Calculated properties

formula & system & theory & remark & core-level O 1s binding-energy shift (relative to O bonded to C in gaseous Hhfac) [eV] \\
\hline
amorphous HfO2 with 6.7 OH per nm² & O atom (in C5HF6O2; bonded to C, and to Hf of the surface) of reacted hexafluoroacetylacetone (enol) (split into C5HF6O2 (on Hf) and H (on O)), coverage 0.84 per nm² & PBEsol ΔSCF on r2SCAN+rVV10 geometries & not checked against measurements; one small patch, and a learned potential made the glass; other products may be lower & -2.55 \\